Simulation summary

A Ga atom (bonded to 4 O; 2.98 Å from the defect) at an O vacancy with two H 4.0 and 5.8 Å away (charge +2; as one H on metal and a hydroxyl; the missing O was bonded to 3 Ga; the metals nearest to the vacant site are Ga at 2.1 Å, Ga at 2.2 Å, Ga at 2.6 Å, Ga at 2.8 Å and Ga at 3.0 Å) in amorphous indium gallium oxide with an atomic In:Ga ratio of 1:5 was studied in r²SCAN (remark: not checked against measurements; a learned potential made the glass; includes a lasting rearrangement of the glass; without the cell's charged background, about 0.2 eV higher per unit of positive charge; with the core hole its sign may differ), where its initial-state Ga 1s core-level binding energy shift relative to the Ga average in the defect-free film equals 0.36 eV and its ΔEB(Ga 1s, initial state) with respect to the same site in the defect-free cell equals 0.38 eV.
Within LAK on r²SCAN geometries, an O atom (bonded to 3 In and 1 Ga; 3.77 Å from the defect) at an O vacancy (charge 0; the missing O was bonded to 3 In and 1 Ga; nearest metals In at 2.0 Å, In at 2.1 Å, In at 2.1 Å, Ga at 2.3 Å and Ga at 4.0 Å) in amorphous indium gallium oxide with an atomic In:Ga ratio of 2:1 (remark: such values missed their lab check; a learned potential made the glass; it may ionize in a larger cell) is found to have a C_Q(¹⁷O) of 2.51 MHz.
Within PBEsol ΔSCF on HSE06 geometries, an O atom (bonded to 2 Si at 1.62 to 1.68 Å with an angle of 116°; 3.0 Å from the defect's centre; 0.4 Å into the amorphous SiO2 from the interface) at a Ge dangling bond (backed by two Si and one Ge) (charge 0; spin moment 1 μB; 1.4 Å into the Si0.75Ge0.25 from the interface) in a stack of SiO2 film on a relaxed Si0.75Ge0.25(001) substrate (remark: atoms' shifts narrowly missed their lab check; one small model of the interface; the alloy is an ordered stand-in; the mean of any spin-split line) is found to have a ΔEB(O 1s) referenced to the average line position inside the a-SiO2 layer without the defect of -1.39 eV.
Within HSE06-D3(BJ)//r²SCAN+rVV10, the reaction O-Mn(iPr-amd)* + N2H4 → O-Mn(NHNH2)* + HiPr-amd (co-reactant's ligand exchange; following O-H* + Mn(iPr-amd)2 → O-Mn(iPr-amd)* + HiPr-amd; the grafted Mn is bonded to one O and one OH of the surface; iPr-amd = N,N'-diisopropylacetamidinato) on OH-terminated α-cristobalite SiO2(101), 4.9 single SiOH/nm² (periodic surface cell, 1.63 nm²) (remark: r2SCAN+rVV10 missed its lab check on barriers; a barrierless path may exist; a lower path may exist) is found to have an activation energy from the adsorbed state of 0.77 eV, a transition-state energy relative to the separated reactants of -0.37 eV, an activation energy of the reverse reaction starting from the adsorbed products of 0.12 eV and an energetic span δE, max(Ej − Ei) with state j after state i, desorption included of 2.00 eV.
The recoil ejection of HfF5 from the surface of rearranged form of amorphous HfO2 with F, then modified (O replaced by 2 F: 5.0 per nm²) (whole HfF5 group kicked away from the surface along its normal, ligands shared with neighbours included, 2 Hf-F and 4 F-Hf surface bonds, Hf 1.82 Å below the topmost atom, 1.19 nm² slab cell at 0 K) was studied in r²SCAN molecular dynamics (remark: not checked against measurements; may be off, as the trajectory didn't conserve energy well; a learned potential made the glass; the threshold for a recoil of one of its atoms alone could be quite different), where its threshold recoil energy for ejection of Hf as HfF4 equals 7.52 eV.
a rutile cell of 16 TiO2 formula units in which 1 Be and 2 Sb occupy Ti sites (energetically most favorable arrangement found, stress-free (P1), referred to the ideal rutile cell with a ≤ b) was studied in GGA-PBEsol (remark: not checked against measurements; the rutile cell is partly reconstructed; the rutile cell can't hold a distortion that may lower it), where its cell parameter a equals 4.608 angstrom, its cell parameter along the b axis equals 4.654 angstrom, its c lattice parameter equals 2.952 angstrom, its V/Z equals 31.65 Å^3 and its largest departure of a unit-cell angle from 90° equals 0.1 °.
Within ωB97M-V//ωB97X-D3(BJ), the gas-phase dissociation CuCl(NCMe)⁻ (rearranged) → Cu(NCMe)⁻ (as loosely held pieces) + Cl (NCMe: acetonitrile) (remark: not checked against measurements; the ion may have a lower form) is found to have a dissociation energy at 0 K of 4.42 eV.
Within ωB97X-D3(BJ), the SnCl2 + CH3SH → Sn(CH3S)Cl + HCl protolysis transition state in the gas phase (on the singlet potential energy surface) is found to have an absolute value of the imaginary frequency of 201 cm-1 and a sum of Hirshfeld charges on the atoms of the first reactant of 0.01 e.
A surface Ta atom (bonded to 10 Ta, and to Cl of the adsorbate; 0.1 Å above the adsorbate-free surface's top heavy atom; one of 9 alike) beside the adsorbed product of the step WCl4* → WCl3* + Cl* (earlier: WCl5 dissociates at its bond to Cl) on bare Ta(110) (coverage 0.81 per nm²) was studied in RPBE ΔSCF on r²SCAN+rVV10 geometries (remark: its lab check passed, but had no case like this; the product may have lower forms), where its Ta 4f7/2 BE (vs. EF, one-point calibration to experiment) equals 22.01 eV and its ΔBE(Ta 4f7/2) vs. the substrate peak equals 0.44 eV.
oxygen vacancy (V_O) in amorphous indium gallium zinc oxide with In:Ga:Zn = 2:1:1 was studied in DD-PBE0 (remark: a learned potential made the glass; not checked against measurements), where its σEm,LR over samples, from the deepest site, q = +2 equals 0.18 eV.
Within r²SCAN+rVV10, the layered Ruddlesden-Popper perovskite Ba4Ti3O10 ((001) growth plane, 0% equibiaxial in-plane strain, Fmm2) (remark: not checked against measurements) is found to have an E(strained) − E(stress-free) of 0.5 meV per formula unit and a mean biaxial stress (negative if compressive) of 0.0 GPa.
The complex formed by a substitutional aluminum impurity at the silicon site and a substitutional vanadium impurity at the silicon site in 4H-SiC (P63mc) (4H polytype, charge -1, spin 1/2, on the hexagonal site of Si and the quasi-cubic site of Si, about Cs symmetry, nucleus: Si with 4 C at 1.86 to 1.89 Å, 3.1 Å from the atom with the most spin, mean of 4 alike) was studied in HSE06, where its site spin magnetisation (Voronoi-cell integration) equals 0.007 electrons, its PAW-sphere s spin population of the atom equals 0.003 electrons and its atomic p spin population ρp (PAW sphere) equals 0.004 electrons.